First-principles data

LaAuSe2 (C2/m, No. 12) by r2SCAN meta-GGA => V/N 30.6 A^3/atom
AgScSnO4 (I-4, No. 82) by SevenNet-0 (machine-learned potential) => V/N 18.7 A^3/atom
AlBiSe2 (C2/c) by DFT (PBEsol) => V/N 24.7 A^3/atom
ordered Ga0.75Al0.25P0.5As0.5 (Amm2, No. 38) by PET-OMat-S (machine-learned potential) => V/N 22.2 A^3/atom
Ti2Zr2N (P4/mmm, No. 123) by HSE06 hybrid DFT => V/N 16.2 A^3/atom
PbHgTeSe (Cm) by DFT-LDA (remark: doubtful: it relaxed to a cell whose proportions differ from the given one's by over 8%) => V/N 32.1 A^3/atom
Si5C (I-4m2, No. 119) by PET-MAD-S 1.6 (machine-learned potential) => V/N 16.4 A^3/atom
ZrS2 (Fd-3m, No. 227) by SevenNet-0 (machine-learned potential) => V/N 23.9 A^3/atom